Crystal & Symmetry & System & Functional & Remark & Result \\
\hline
gas-phase dissociation Cl2 → Cl + Cl & - & parent molecule: chlorine & PBE0-D3(BJ)//ωB97X-D3(BJ) & not checked against measurements & energy required to break the bond at T = 0 K 2.49 eV \\
InGaZnO$_4$ (amorphous, low density, 5.53 g/cm³) & - & O atom (bonded to 2 In and 2 Zn; 2.53 Å from the defect) at an O vacancy (charge 0; the missing O was bonded to 2 In and 2 Zn; nearest metals In at 1.6 Å, In at 1.9 Å, Zn at 2.4 Å, Zn at 3.1 Å and Ga at 3.6 Å) & r2SCAN & not checked against measurements; a learned potential made the glass; with the core hole its sign may differ & initial-state O 1s binding energy relative to the average for oxygen in the defect-free film -0.01 eV; O 1s binding energy shift without final-state effects, relative to the same atom in the absence of the defect 0.09 eV \\
(111)-stacked superlattice of perovskite-structured SrTiO$_3$ and CaZrO$_3$ & - & 2 and 2 cation planes in turn, stress-free, space group R3, pseudocubic axes a ≤ b ≤ c & PBEsol on r2SCAN+rVV10 geometries & not checked against measurements & mean O Born charge Z* parallel to a -2.84 e; avg. O Born effective charge (BEC, bb component) -2.84 e; average Born effective charge of O along the c axis -2.84 e \\
amorphous SiO$_2$ terminated with free OH groups at 1.4 per nm² & - & etch step (*O)3Si(OH) + H2O(g) → (*O)2Si(OH)2 + *OH (H2O breaking the Si-O back bond, with a neighbouring group of the surface as the proton's relay), four-coordinate Si site, Si-O = 1.62/1.64/1.64/1.66 Å in the initial state, 1.64 Å bond dissociates, 1.45 nm² periodic cell & r2SCAN+rVV10 & one patch of a glass that a learned potential made; one site of one small amorphous model; other bonds change too; the product has a lower form; the surface is metastable, as it has a lower form; charges from the smooth valence density & overall Bader (AIM) charge on the atoms of gas-phase origin with the products adsorbed on the surface -0.10 e \\
the reaction Ir(CO)* → Ir* + CO* on Ir(111) precovered with 5.8 CO per nm² & - & 1.03 nm² cell & r2SCAN+rVV10//rev-vdW-DF2 & the same calculation in rev-vdW-DF2 missed its lab check on clean surfaces' barriers & forward activation barrier from the adsorbed reactant 0.81 eV; change in transition-state energy from the clean surface, with both energies relative to the gas 0.58 eV \\
Sn-doped monoclinic Hf$_{0.5}$Zr$_{0.5}$O$_2$ (P21/c) with 12.5% of cation sites substituted & - & cell and ions relaxed to zero stress, single Hf$_{14}$Zr$_{14}$Sn$_4$O$_{64}$ SQS cell & HSE06 & - & average clamped static dielectric constant 18.5; lowest principal low-frequency permittivity at constant strain, electronic plus ionic 15.1; intermediate principal clamped static permittivity ε^S 18.8; largest principal static relative permittivity ε^S 21.5 \\
gas-phase dissociative ionization e⁻ + HfCl(NMe2)2 → Hf(NMe2)2 + Cl⁺ + 2 e⁻ & - & - & B2GP-PLYP-D3(BJ)//ωB97X-D3(BJ) & not checked against measurements & minimum energy thermochemically required for the reaction at 0 K 18.10 eV \\
SiO on Al-terminated RuAl(100) & - & - & r2SCAN+rVV10//rev-vdW-DF2 & the same calculation in rev-vdW-DF2 missed its lab check on binding energies & Gibbs free energy change on adsorption (harmonic) at 200 °C and 10 Pa -1.43 eV; Gibbs free energy change on adsorption (harmonic) at 300 °C and 10 Pa -1.18 eV; Gibbs free energy change on adsorption (harmonic) at 400 °C and 10 Pa -0.93 eV \\
amorphous In-Ga-Zn oxide (In:Ga:Zn = 2:1:1) & - & O atom (bonded to 1 In, 1 Ga and 1 Zn; 2.92 Å from the defect) at an O vacancy holding one H (charge +1; as H on metal; the missing O was bonded to 4 In; nearest metals In at 2.0 Å, In at 2.3 Å, In at 2.5 Å, In at 2.7 Å and In at 3.6 Å) & LAK on r2SCAN geometries & such values missed their lab check; a learned potential made the glass & ¹⁷O quadrupolar coupling constant C_Q 2.14 MHz \\
gas-phase dissociation WO(OMe) → WO + OCH3 & - & - & r2SCAN-D4//ωB97X-D3(BJ) & not checked against measurements; a ground state's spin is unsure & energy required to break the bond at T = 0 K 4.72 eV \\
β-Ga2O3 & C2/m & Sb on Ga's site, on the 4i site with 6 O neighbours at a mean 2.00 Å, in the growth that favours it most, with chemical potentials relative to the elements of 0 eV for Sb and -1.69 eV for Ga & r2SCAN with HSE06 band edges & not checked against measurements & charge-state +2 formation energy (E$_F$ at the VB maximum) -4.75 eV; charge-state 0 formation energy (E$_F$ at the VB maximum) 2.24 eV; formation energy with the Fermi level at midgap -0.56 eV \\
4H-carborundum & - & N$_{i}$, spin magnetic moments of 1 and 0 μB in charge states 0 and -1, respectively, metastable in charge state -1 & DD-r2SCAN & such values missed their lab check & vertical emission energy for radiative electron capture at charge state 0 0.16 eV; vertical optical ionization energy, electron to the conduction band, initial charge state -1 2.01 eV; vertical emission energy for radiative capture of a hole by the defect in charge state -1 1.49 eV; vertical absorption energy for exciting a valence band electron to the defect at charge 0 3.34 eV \\
formation of cyclo[CH$_2$CH$_2$CH$_2$CH$_2$CH$_2$CH$_2$CHCH]* and H* from cyclo[CH$_2$CH$_2$CH$_2$CH$_2$CH$_2$CH$_2$CH$_2$CH]* on the Si termination of PtSi(011) (lattice constants b < a < c) & - & - & optB88-vdW//rev-vdW-DF2 & not checked against measurements & ΔE$_{rxn}$ (species adsorbed separately) -0.16 eV \\
silicon (100) surface in the 2×1 reconstruction with one hydrogen atom bonded to each dimer atom & - & C atom (in C2HF3O2; bonded to 3 F and C) of reacted CF3COOH (inserted into a surface Si-Si bond), adsorbed at a surface density of 0.85 × 10¹⁴ per cm² & r2SCAN on r2SCAN+rVV10 geometries & other products may be lower & initial-state Bader charge of C (no core hole) 1.85 e \\
the reaction CHNH2* → NH2* + CH* on Si-terminated TaSi2(10-12) & - & - & rev-vdW-DF2 & this method missed its lab check; the surface itself rearranges & forward activation barrier from the adsorbed reactant 0.93 eV \\
a-In–Ga–Zn–O with cation ratio In:Ga:Zn = 1:3:2 & - & O atom (bonded to 1 In and 2 Ga; 2.94 Å from the defect) at an O vacancy holding two H (charge 0; as two H on metals; the missing O was bonded to 2 In, 1 Ga and 1 Zn; nearest metals In at 1.6 Å, Ga at 1.8 Å, Zn at 2.7 Å, In at 3.3 Å and Ga at 3.8 Å) & r2SCAN & not checked against measurements; a learned potential made the glass; the structure isn't a minimum in HSE06; includes a lasting rearrangement of the glass; with the core hole its sign may differ & initial-state O 1s binding energy relative to the average for oxygen in the defect-free film 0.20 eV; O 1s binding energy shift without final-state effects, relative to the same atom in the absence of the defect 0.03 eV \\